{"formula": "VMo2TaS8", "sg": "Pmm2", "xc": "HSE06+D3(BJ)", "remark": "doubtful: the cells may be in different spin or electronic states, so their differences needn't come from the stated change", "D(E) averaged from about 0.4 eV below to about 0.4 eV above E_F [states/eV per atom]": 0.313}
{"formula": "LiRuPb2O6", "sg": "P2_1/c", "case": "nitrogen incorporated on the oxygen sublattice (N_{O}) (site 3 of 3), 1 in 24", "xc": "HSE06", "D(E) averaged from about 0.4 eV below to about 0.4 eV above E_F [states/eV per atom]": 0.105, "spin polarisation near the Fermi level [%]": -30.24, "total magnetic moment per cell [μB]": 6.175, "largest local magnetic moment (spin contribution) [μB]": 1.554}
{"formula": "Ni2AgIn2(10-10) surface", "sg": "P-3m1", "case": "11.2 Å film", "xc": "PBEsol", "theoretical electronic band gap [eV]": 0.00}
{"formula": "FeIr9Rh2", "sg": "P4/mmm", "case": "platinum incorporated on the rhodium sublattice (Pt_{Rh}), 1 in 8", "xc": "PBEsol", "D(E) averaged from about 0.4 eV below to about 0.4 eV above E_F [states/eV per atom]": 1.107, "spin polarisation near the Fermi level [%]": 6.99, "total magnetic moment per cell [μB]": 7.976, "largest local magnetic moment (spin contribution) [μB]": 2.146}
{"formula": "HfTiPd4Al2", "sg": "P-6m2", "xc": "PET-MAD-S 1.6 (machine-learned potential)", "remark": "without LO-TO splitting", "highest optical phonon frequency at Γ [cm⁻¹]": 331}
{"formula": "BaSrPt8B2", "sg": "P6/mmm", "xc": "PBEsol", "D(E) averaged from about 0.4 eV below to about 0.4 eV above E_F [states/eV per atom]": 0.512}
{"formula": "RhPt4Al5", "sg": "P4/m", "case": "(110) surface, 4.8 Å film", "xc": "HSE06", "remark": "doubtful: it includes the strain energy of another functional's geometry", "surface energy γ [J/m2]": 1.82}
{"formula": "CrFe3Ir4", "sg": "I4/mmm", "xc": "PBEsol", "remark": "doubtful; without LO-TO splitting", "highest optical phonon frequency at Γ [cm⁻¹]": 298}